Computed values

According to ωB97M-V//r2SCAN+rVV10, the reaction O-H* + AlMe2(OiPr) → O-AlMe(OiPr)* + CH4 (AlMe2(OiPr) = isopropoxodimethylaluminium) on amorphous SiO2 with 4.1 OH/nm² (A = 1.45 nm² per cell) (remark: r2SCAN+rVV10 missed its lab check on barriers; one patch of a glass that a learned potential made; the slab has a lower form) has a transition-state level, with the zero of energy at the separated reactants of -0.94 eV.

At the optB88-vdW//r2SCAN+rVV10 level, the reaction [C2H3O2]* + HfCp2Cl2 → Cl* + [C2H3O2]Hf(C5H5)2Cl (HfCp2Cl2 = dichlorobis(cyclopentadienyl)hafnium) at a full inhibitor layer of acetic acid (bound by AcOH + NH2* → C2H3O2* + NH3; 4.3 per nm²), less one molecule per cell, on amorphous Si3N4 with 4.3 NH2 and 4.3 NH per 100 Å² of surface (A = 1.16 nm² per cell) (remark: not checked against measurements; its edge-sharing tetrahedra may be unusually reactive; one patch of a glass that a learned potential made; the slab has a lower form) shows a transition-state level, with the zero of energy at the separated reactants of 1.26 eV, an activation energy from the adsorbed state of 2.51 eV, a ΔE_rxn (separated reactants → adsorbed products) of -0.72 eV and a reaction energy from the separated reactants to the separated products of 0.34 eV.

According to rev-vdW-DF2//r2SCAN+rVV10, the reaction Mo(C6H6)2 → C12H11Mo* + H* (by C-H scission, on the surface's metal atoms) at a full inhibitor layer of aniline (bound by aniline → C6H6N* + ½ H2; 4.5 per nm²) on bare TiN(100) (1.78 nm² cell) (remark: not checked against measurements; a spectator ligand has slipped on or left its metal; a structure isn't fully relaxed) has a transition-state level, with the zero of energy at the separated reactants of 3.85 eV and a transition-state destabilization by the inhibitor (positive if raised), inhibited minus uninhibited surface at their respective best sites of 3.37 eV.

According to rev-vdW-DF2//r2SCAN+rVV10, the reaction [C5H4N]* + Hf(MeCp)2Me(OMe) → Me* + [C5H4N]Hf(MeCp)2(OMe)* (Hf(MeCp)2Me(OMe) = methoxo(methyl)bis(methylcyclopentadienyl)hafnium) at a full inhibitor layer of pyridine (bound by pyridine → C5H4N* + ½ H2; 4.7 per nm²) on Cu (111), bare (A = 1.48 nm² per cell) (remark: not checked against measurements; from a constrained structure, not a true saddle) has a transition-state level, with the zero of energy at the separated reactants of 5.27 eV and an activation energy from the adsorbed state of 5.88 eV.

At the rev-vdW-DF2//r2SCAN+rVV10 level, the reaction [C4H12NSi]* + Mo(CO)6 → [C4H12NSi]Mo(CO)5* + CO at a full inhibitor layer of bis(dimethylamino)dimethylsilane (bound by SiMe2(NMe2)2 + H* → SiC4H12N* + C2H7N; 1.8 per nm²), less one molecule per cell, on amorphous Al2O3 with 7.2 OH/nm² (A = 1.11 nm² per cell) (remark: not checked against measurements; one patch of a glass that a learned potential made; the slab has a lower form) shows a transition-state level, with the zero of energy at the separated reactants of 0.99 eV, an activation energy from the adsorbed state of 1.62 eV, a ΔE_rxn (separated reactants → adsorbed products) of 0.38 eV and a reaction energy from the separated reactants to the separated products of 0.44 eV.

According to optB88-vdW//r2SCAN+rVV10, the reaction Hf(NEtMe)4 → C12H31HfN4* + H* (by C-H scission; Hf(NEtMe)4 = tetrakis(ethylmethylamido)hafnium) at a full inhibitor layer of acetic acid (bound by AcOH → C2H3O2* + ½ H2; 7.4 per nm²) on W (110), bare (A = 1.48 nm² per cell) (remark: not checked against measurements; from a constrained structure, not a true saddle; the inhibitors move aside, over an unknown barrier) has a transition-state level, with the zero of energy at the separated reactants of 3.12 eV, an activation energy from the adsorbed state of 4.02 eV and a transition-state destabilization by the inhibitor (positive if raised), inhibited minus uninhibited surface at their respective best sites of 5.85 eV.

At the optB88-vdW//r2SCAN+rVV10 level, the reaction O-[C3H9Si]* + MoCl5 → O-MoCl4* + [C3H9Si]Cl at a full inhibitor layer of (dimethylamino)trimethylsilane (bound by SiMe3(NMe2) + H* → SiC3H9* + C2H7N; 2.7 per nm²), less one molecule per cell, on amorphous WO3 with 4.1 OH per nm² (a model of tungsten's native oxide) (1.46 nm² cell) (remark: not checked against measurements; an unconfirmed saddle; one patch of a glass that a learned potential made) shows a transition-state level, with the zero of energy at the separated reactants of 1.64 eV and an activation energy from the adsorbed state of 2.64 eV.

At the r2SCAN on r2SCAN+rVV10 geometries level, the reaction Si-OH + HCl → Si-Cl + H2O of one molecule with one Si-OH bond in amorphous SiO2 with one OH group to six Si (modelled as Si36O75H6) (at one 1.62 Å bond picked for a low transition state, with the attacked Si bonded to 4 O, and the leaving O to 1 H and 1 Si at an angle of 118° to the bond) (remark: barely checked against measurements; the glass is a bond-switching model; probably about 0.2 eV too low, to judge by coupled cluster on molecules; a higher saddle may lie on the way) shows an E(TS) − E(free molecule) − E(empty glass) of 0.89 eV and a reaction barrier measured from the molecule's most stable state beside the bond of 1.18 eV.

According to HSE06-D3(BJ)//r2SCAN+rVV10, the reaction O-[C3H9Si]* + Hf(NMe2)4 → O-Hf(NMe2)3* + [C3H9Si]NMe2 (Hf(NMe2)4 = tetrakis(dimethylamido)hafnium) at a full inhibitor layer of (diethylamino)trimethylsilane (bound by SiMe3(NEt2) + H* → SiC3H9* + C4H11N; 2.5 per nm²) on amorphous HfO2 with 6.7 OH per nm² (1.19 nm² cell) (remark: not checked against measurements; an unconfirmed saddle; one patch of a glass that a learned potential made; other bonds change too) has a transition-state level, with the zero of energy at the separated reactants of 0.89 eV and an activation energy from the adsorbed state of 1.89 eV.

According to rev-vdW-DF2//r2SCAN+rVV10, the reaction Hf(NMe2)4 → C8H23HfN4* + H* (by C-H scission; Hf(NMe2)4 = tetrakis(dimethylamido)hafnium) at a full inhibitor layer of hexanethiol (bound by HexSH → C6H13S* + ½ H2; 5.7 per nm²) on Ru (0001), bare (A = 1.57 nm² per cell) (remark: not checked against measurements; from a constrained structure, not a true saddle) has a transition-state level, with the zero of energy at the separated reactants of 7.44 eV, an activation energy from the adsorbed state of 7.85 eV and a transition-state destabilization by the inhibitor (positive if raised), inhibited minus uninhibited surface at their respective best sites of 10.27 eV.

At the ωB97M-V//r2SCAN+rVV10 level, the reaction O-[C3H9Si]* + MoO2Cl2 → O-MoOCl2(O[C3H9Si])* at a full inhibitor layer of (dimethylamino)trimethylsilane (bound by SiMe3(NMe2) + H* → SiC3H9* + C2H7N; 3.4 per nm²), less one molecule per cell, on amorphous TiO2 with 4.1 OH/nm² (A = 1.46 nm² per cell) (remark: not checked against measurements; one patch of a glass that a learned potential made) shows a transition-state level, with the zero of energy at the separated reactants of 0.92 eV, an activation energy from the adsorbed state of 1.82 eV and a ΔE_rxn (separated reactants → adsorbed products) of -0.83 eV.

At the HSE06-D3(BJ)//r2SCAN+rVV10 level, the reaction O-H* + Ru(EtCp)2 → O-Ru(EtCp)* + EtCpH (Ru(EtCp)2 = bis(ethylcyclopentadienyl)ruthenium) at a full inhibitor layer of (dimethylamino)trimethylsilane (bound by SiMe3(NMe2) + H* → SiC3H9* + C2H7N; 3.4 per nm²), less one molecule per cell, on Si(100)-(2×1), with one OH and one H on each dimer, and every OH on the same side of the row (1.18 nm² cell) (remark: not checked against measurements; a higher saddle may lie on the way; a spectator ligand has slipped on or left its metal; an unconfirmed saddle) shows a transition-state level, with the zero of energy at the separated reactants of 3.17 eV and an activation energy from the adsorbed state of 4.17 eV.